DFT results

We ran HSE06 hybrid DFT on an O vacancy holding one H in amorphous In-Ga-Zn oxide (In:Ga:Zn = 10:1:1) (mean over sites) (remark: a learned potential made the glass; not checked against measurements; leaves out levels buried in the valence band, so may be too shallow; some of its traps are shallow in r2SCAN, and may ionise in a larger cell) and found that its occupied Kohn–Sham defect level relative to the CBM, q = -1 is -0.50 eV.
When a silicon dangling bond with three oxygen back bonds near the interface between SiO$_2$ and the polar surfaces of 4H-SiC (4.6 Å into the amorphous SiO2 from interface 1, the Si face, (0001), of 4H-SiC against SiO2, total charge 0, reaction: Si-Cl + H2O → Si-OH + HCl) is calculated with HSE06 hybrid DFT (remark: one path at one site in one model; the bonds that change differ from those named; an end point may not be fully relaxed; the path dips below its end; the products have a lower arrangement; not checked against measurements), the reverse barrier is 1.24 eV and the energy change of the reaction (products minus reactants) is 0.09 eV.
We ran HSE06 hybrid DFT on an N vacancy in the near-interface region of SiO$_2$ on polar-face GaN (3.9 Å into the GaN from interface 1 (Ga-face (0001) GaN against SiO$_2$), site bonded to 4 Ga) (remark: one site in one model; this method missed its lab check) and found that its +1/0 trap level above the GaN valence band edge is 2.89 eV, its trap level (+1/0) below E$_C$ of GaN is 0.32 eV, its +1/0 trap level above the valence band edge of amorphous SiO$_2$ is 3.92 eV, its conduction band minimum of amorphous SiO$_2$ minus the (+1/0) charge transition level is 3.56 eV, its 0/-1 trap level above the GaN valence band edge is 2.94 eV and its trap level (0/-1) below E$_C$ of GaN is 0.27 eV.
We ran DD-RSH-CAM on Ca substituting for Zr in ZrO$_2$ (zirconium oxide) [Pca2$_1$, no. 29] (remark: a further charge may be stable) and found that its maximum stable charge state, q$_{max}$ is 0.00 e and its lowest stable defect charge state is -2 e.
When Sb substituting for Al in zinc-blende aluminium arsenide (charge state 0, 1×10²⁰ defects per cm³) is calculated with PBEsol (partly with r²SCAN force constants) + T-matrix and Boltzmann transport (remark: the same calculation in r2SCAN missed its lab check; from a small supercell, whose images affect the defect strongly), the mean phonon-defect scattering rate at 0.5 THz (force-constant perturbation only) is 0.29 ns⁻¹, the mean phonon-defect scattering rate at 1 THz (force-constant perturbation only) is 8.7 ns⁻¹, the mean phonon-defect scattering rate at 1.5 THz (force-constant perturbation only) is 290 ns⁻¹, the mean phonon-defect scattering rate at 2 THz (force-constant perturbation only) is 110 ns⁻¹, the mean phonon-defect scattering rate at 3 THz (force-constant perturbation only) is 59 ns⁻¹ and the mean phonon-defect scattering rate at 4 THz (force-constant perturbation only) is 47 ns⁻¹.
We ran r²SCAN+rVV10 on a free-standing (110) film of 2 cation layers cut from tetragonal (P42/nmc) Hf0.5Zr0.5O2 (indexed on a 3.6 × 3.6 × 5.2 Å cell, Hf and Zr in alternate planes, bare, held to its symmetry) (remark: not checked against measurements; keeps its phase only while its symmetry is held) and found that its interlayer spacing between cation layers 1 and 2 (numbered from the surface, averaged over both faces) is 2.582 Å.
We ran DD-PBE0 on HSE06 geometries on a B interstitial defect in 4H-carborundum (4H polytype, charge +2, spin 1/2, about C3v symmetry, nucleus: Si with 4 C at 1.87 to 2.02 Å, 3.67 Å from the atom with the most spin, mean of 3 alike) (remark: the isotropic part lacks core polarization) and found that its Si-29 contact hyperfine constant is -22.7 MHz and its anisotropic ²⁹Si hyperfine constant b (A∥ = a + 2b) is -2.47 MHz.
We ran RPBE//rev-vdW-DF2 on the reaction cyclo[C(CH2CH3)CH2CH2CHCHCH]* → cyclo[C(CH2CH3)CH2CHCHCHCH]* + H* on Ru(0001) (remark: not checked against measurements) and found that its ΔE$_r$ (each adsorbed species calculated separately) is -0.55 eV.